Pb2Sc3N2 (R-3m)
functional: r2SCAN+rVV10
E_f: -1.32 eV atom⁻¹

GaPrO3 (R-3c)
functional: r2SCAN+U
E_f: -2.99 eV atom⁻¹

ordered Ga0.5Al0.5Sb (I-42d)
functional: DFT (r2SCAN)
E_f: -0.25 eV atom⁻¹

BaOsO3 (Pm-3m)
functional: DFT-PBEsol
E_f: -1.77 eV atom⁻¹